SiCl₃OC(CH₃)(CHC(CH₃)(O))(a) fragmentation to SiCl₂OC(CH₃)(CHC(CH₃)(O))(a) + Cl(a) on (110)-oriented CsCl-type RuSi with Ru and Si in the terminating layer by rev-vdW-DF2 (remark: this method missed its lab check) -> E_a,app (from the gas-phase reactant) -0.54 eV
the gas-phase dissociative ionization e⁻ + CoOCl2 → CoOCl + Cl⁺ + 2 e⁻ by CCSD(T)//ωB97X-D3(BJ) (remark: not checked against measurements; some of this molecule's thresholds have a large triples correction) -> thermodynamic energy threshold E_thr at 0 K 14.76 eV
Co(acac)2 precursor on hydroxylated α-Al₂O₃(0001) (bridging OH density 15.3 per nm²), molecularly adsorbed at 0.73 per nm² by rev-vdW-DF2//r2SCAN+rVV10 (remark: not checked against measurements) -> adsorption energy E_ads (negative = exothermic) -1.50 eV
surface reaction Al(iPr-amd)(C₂H₅)₂(ads) → Al(C₂H₅)₂(ads) + iPr-amd(ads) on NiAl(110) (Al/Ni termination), iPr-amd: N,N'-diisopropylacetamidinate by r2SCAN+rVV10//rev-vdW-DF2 (remark: the same calculation in rev-vdW-DF2 missed its lab check; a much lower path may exist; DFT didn't follow the whole path) -> barrier height from the adsorbed reactant to the transition state 1.03 eV, E_a,app (from the gas-phase reactant) 0.04 eV
amorphous SiOCN with 11% H (modelled as Si40O40N18C10H14), one NH3 molecule, at one cell's bottleneck, in a ring of 10 Si, 4 C and 6 O atoms, centred 1.13 Å from the nearest atom of the undisturbed glass, closest contact H to H 1.95 Å by PBE0-D3(BJ) on r2SCAN+rVV10 geometries (remark: not checked against measurements; the glass is a bond-switching model) -> energy barrier for permeation from the gas phase to the highest saddle point on the most favourable path through the glass 0.52 eV, diffusion barrier (highest point on the lowest-barrier path through the glass, relative to the lowest-energy site) 1.17 eV
bare TiN(100) versus amorphous Si3N4 with 4.3 NH2 and 4.3 NH per nm², initial uptake of (1-ethyl-1,4-cyclohexadiene)(ethylbenzene)ruthenium with no inhibitor, precursor at 10 Pa by transition-state theory on r2SCAN+rVV10 (no better than guessing on published processes) (remark: this method missed its lab check on sticking probabilities; first steps on ideal surfaces, not a film's selectivity; one patch of a glass that a learned potential made; the limits are for a further step that takes 1 s or no time; the slab has a lower form; this approach missed its lab check on selectivity; uptake on Si3N4 is rough; uptake on TiN(100) may be too low) -> lower limit of lg(r_TiN(100)/r_Si₃N₄) at 150 °C 8.6, upper limit of log10 of the uptake rate on TiN(100) over that on Si₃N₄ at 150 °C 10.9
amorphous Si₂N₂O functionalized with NH₂ at 1.7/nm², OH at 3.4/nm² and NH at 3.4/nm², reaction O-H* + HfCp(NMe2)3 → O-Hf(NMe2)3* + CpH (HfCp(NMe2)3 = (cyclopentadienyl)tris(dimethylamido)hafnium), lateral cell area: 1.18 nm² by r2SCAN+rVV10 (remark: its edge-sharing tetrahedra may be unusually reactive; one patch of a glass that a learned potential made; the slab has a lower form) -> d_Hf-O (new bond, product state) 1.99 Å
hydrogenated amorphous silicon carbide (SiC:H) with 42% H (modelled as Si40C44H60), reaction Si-H + HCl → Si-Cl + H2 of one molecule with one Si-H bond, at one 1.49 Å bond picked for a low transition state and for a low product, with the attacked Si bonded to 1 H and 3 C, and the leaving H to 1 Si by PBE0-D3(BJ) on r2SCAN+rVV10 geometries (remark: the glass is a bond-switching model) -> calculated E_g (Γ point, unreacted cell without the molecule) 4.57 eV, calculated supercell band gap at Γ with the unreacted molecule nearby 4.55 eV, calculated Γ-point band gap of the cell at the transition state 4.37 eV, calculated zone-centre energy gap of the cell at the product geometry 4.56 eV
PdAl (100) in No. 198, outer planes as cut: AlPd/AlPd/Al/Pd at depths of 0.0/1.5/2.4/2.5 Å by r2SCAN+rVV10//rev-vdW-DF2 (remark: not checked against measurements) -> electron work function 4.6 eV
low-density a-InGaZnO₄ model with ρ = 5.24 g·cm⁻³, O atom (bonded to 1 In, 1 Ga and 1 Zn; 3.45 Å from the defect) at interstitial H (charge +1; as a hydroxyl; nearest metals In at 2.4 Å, In at 2.6 Å, Ga at 2.9 Å, Ga at 3.0 Å and Zn at 3.2 Å) by r2SCAN (remark: not checked against measurements; a learned potential made the glass; without the cell's charged background, about 0.2 eV higher per unit of positive charge; with the core hole its sign may differ) -> O 1s binding energy shift without final-state effects, relative to the O average in the defect-free film 0.01 eV, initial-state oxygen 1s core-electron binding energy minus that of the same atom without the defect 0.14 eV
atomic O adsorbed on fluorinated monoclinic ZrO2(-111), with 18.0 F per nm², 0.75/nm² coverage by RPBE-D3//r2SCAN+rVV10 (remark: not checked against measurements; the surface is metastable, as it has a lower form; a bond of the surface opens) -> adsorption energy E_ads (negative = exothermic) -1.73 eV, adsorption energy referenced to half a gas-phase O₂ molecule 1.16 eV
As-substituted 2H-WS₂ (P63/mmc, 2.08% of S replaced, N_As = 7.7×10²⁰ cm⁻³), bulk layered compound, periodic impurities in the neutral charge state, lattice vectors from r2SCAN+rVV10 before doping, SOC off by r2SCAN on r2SCAN+rVV10 geometries (remark: not checked against measurements) -> band velocity renormalization v/v_undoped at the Fermi surface (corrected for Brillouin-zone folding) 0.97, retained spectral weight (unfolded band, Fermi surface) 91 %, As-projected weight of the band at E_F 3.5 %, replaced-atom character of the undoped band at the Fermi surface 0.7 %
Cl-terminated Si(100)-(2×1), one Cl per surface dimer atom, SiCl4 adsorbed, lateral cell area: 1.18 nm² by rev-vdW-DF2//r2SCAN+rVV10 (remark: not checked against measurements) -> molecular adsorption energy, E(surface + molecule) − E(surface) − E(molecule) -0.26 eV
a-Si₃N₄ with 4.3 NH₂/nm² and 4.3 NH/nm², reaction N-H* + HfCp(OMe)3 → N-Hf(C5H5)(OMe)2* + MeOH (HfCp(OMe)3 = (cyclopentadienyl)trimethoxohafnium) at a full inhibitor layer of acetylacetone (enol) (bound by Hacac + NH2* → C5H7O2* + NH3; 3.4 per nm²), lateral cell area: 1.16 nm² by HSE06-D3(BJ)//r2SCAN+rVV10 (remark: not checked against measurements; from a constrained structure, not a true saddle; its edge-sharing tetrahedra may be unusually reactive; one patch of a glass that a learned potential made; the slab has a lower form) -> transition-state energy referenced to the reactants at infinite separation 3.89 eV, E_TS − E_IS, with the adsorbed state as initial state (IS) 4.77 eV, TS energy on the inhibited surface relative to that on the uninhibited surface, each at its best site 4.53 eV
clean (111) surface of copper, Cl atom (bonded to 3 Cu of the surface; one of 2 alike) of the adsorbed product of the step MoO2Cl* → MoO2* + Cl* (earlier: MoO2Cl2 dissociates at its bond to Cl), adsorption density 1.14 nm⁻² by PBEsol ΔSCF on r2SCAN+rVV10 geometries (remark: not checked against measurements; the product may have lower forms) -> Cl 2p3/2 XPS chemical shift referenced to Cl bonded to Mo in the free MoO₂Cl₂ molecule after addition of the adsorbate-free surface's work function -3.34 eV
Al on the Sc sublattice at the Σ3 (112)[11̄0] symmetric tilt GB of Cu3Au-structured Al₃Sc, one antisite atom per 1.64 nm² by RPBE (remark: not checked against measurements) -> lowest segregation energy, referenced to a substitutional site in bulk Al₃Sc (negative values favour segregation) -1.47 eV